## single O2 molecule in an interstitial position in amorphous InGaZnO4 cooled from the melt at 3 K/ps, void-edge site that at charge 0 holds triplet O2 bound end-on to Zn, O–Zn = 2.43 Å, distal O not bonded to a metal
r2SCAN meta-GGA results
remark: a learned potential made the glass; not checked against measurements, and a related check on crystals missed; one site in one model; includes a lasting rearrangement of the glass
effective correlation energy U_eff: 0.04 eV